When FeMnRu$_{2}$ (space group Ama2) is calculated with r2SCAN meta-GGA, the largest atomic moment is 3.47 μB, the magnetisation is 0.03 T, the size of the spin polarisation at Fermi level is 14 % and the lead of parallel spins over the best other order is -245 meV per magnetic atom.
When Mg3Ti3O8 (space group C2/m) is calculated with r2SCAN+U, the largest atomic moment is 0.67 μB, the magnetisation is 0.00 T and the lead of parallel spins over the best other order is -22 meV per magnetic atom.
We ran r2SCAN+rVV10 on FePdSb$_{4}$ (space group P2$_{1}$/c) and found that its largest atomic moment is 2.46 μB, its magnetisation is 0.00 T, its size of the spin polarisation at Fermi level is 0.00 % and its lead of parallel spins over the best other order is -39 meV per magnetic atom.
When AlO$_{6}$V$_{3}$ (space group Ia$\bar{3}$) is calculated with r2SCAN+U, the largest atomic moment is 1.52 μB, the magnetisation is 0.00 T and the lead of parallel spins over the best other order is -18 meV per magnetic atom.